First-principles data

1. clean (110) surface of molybdenum, reaction [C4H9O3P]H* + MoO2Cl2 → [C4H9O3P]MoO2Cl* + HCl at a full inhibitor layer of butylphosphonic acid (bound by BuPO3H2 → PC4H10O3* + ½ H2; 5.9 per nm²), less one molecule per cell,, cell footprint 1.54 nm²: rev-vdW-DF2//r²SCAN+rVV10 (remark: not checked against measurements; the reference layer relaxed to a lower form) reaction energy from the separated reactants to the separated products 0.80 eV
2. clean (0001) surface of ruthenium, reaction RuO4 → RuO3* + O* at a full inhibitor layer of ethanethiol (bound by EtSH → C2H5S* + ½ H2; 6.3 per nm²), less one molecule per cell,, cell footprint 1.57 nm²: optB88-vdW//r²SCAN+rVV10 (remark: not checked against measurements; the inhibitors move aside, over an unknown barrier) energy of the adsorbed products relative to the separated reactants -3.58 eV